GaRh₆Zn₅ (space group Cmmm)
functional: r2SCAN meta-GGA
r2SCAN resistivity of a square wire of width 8 nm at room temperature, including any spin-orbit correction: 14.8 μΩ·cm
Drude scattering time τ at room temperature: 25.8 fs
phonon-limited resistivity at 77 K from the Ziman formula (r2SCAN, including any spin-orbit correction): 0.70 μΩ·cm
Drude plasma frequency calculated with r2SCAN: 6.71 eV
temperature coefficient of the phonon-limited resistivity at room temperature (r2SCAN, with any spin-orbit correction): 0.357 % per K
ratio of worst-direction to best-direction resistivity in r2SCAN, after any SOC correction: 1.06

LiScO₂ (lithium scandium oxide) (space group R3̄m)
functional: r2SCAN meta-GGA
net spin moment: 0.00 μB per atom